Calculated properties

1. Na6B2Se5S (P1): GGA-PBEsol enthalpy of mixing ΔH_mix from the C2/c end members Na3BS3 and Na3BSe3 0.886 meV per atom